First-principles data

HSE06 (partly with r2SCAN force constants) + T-matrix and Boltzmann transport gives Be on Zn's site in ZnInGaO4 (space group R3m) (ordered model, neutral, 1e20 defects/cm³) (remark: the same calculation in r2SCAN missed its lab check; the real, disordered material conducts heat much less well) a lattice thermal conductivity along the c axis at 300 K of 16.7 W/(m·K).